PBEsol+DMFT run on PdPtSn2S8 in P-1, no. 2 finished: calculated E_gap = 0.67 eV
DFT-HSE06 run on Pd3AgTe in P2_1/m, no. 11 finished: calculated E_gap = 0.00 eV
DFT-HSE06 run on Ni3GeSi2 in P2_1/m, no. 11, (001) facet, 7.9 Å film finished: calculated E_gap = 0.00 eV
HISS run on SrAg2Te2 in P-3m1, (10-11) surface, 7.1 Å film finished: calculated E_gap = 2.46 eV